At the LDA level, Pb2HgS2Br2 (C2/m) (remark: doubtful: it relaxed to a cell whose proportions differ from the given one's by over 8%; without LO-TO splitting) shows a maximum zone-center phonon frequency (no LO-TO splitting) of 354 1/cm.
At the MACE-MPA-0 (machine-learned potential) level, HfMo3Cr2N6 (P3m1) (remark: without LO-TO splitting) shows a maximum zone-center phonon frequency (no LO-TO splitting) of 570 1/cm.